Compound, Symmetry, System, experimental value, Theory, Result
A15 Mo3Pt, "Pm-3n, cubic", -, a = 4.989 Å (A15), r2SCAN meta-GGA, density 12.91 g/cm3; mean nearest-neighbour distance 2.569 Å; length of lattice vector a 4.990 Å; average distance d_avg from Pt to the 12 nearest atoms 2.790 Å
rhombohedral In4N3Sb, "R3m, rhombohedral", -, -, PET-MAD-S 1.6 (machine-learned potential), E_f 0.01 eV/atom
monoclinic Li2YAlSe2S2, "C2, monoclinic", -, -, r2SCAN meta-GGA, calculated bandgap 3.14 eV
LaRhP, I41md, -0.8% uniaxial strain along [110], -, DFT (PBEsol), lowest zone-center optical phonon frequency (negative if imaginary) 85.30 cm^-1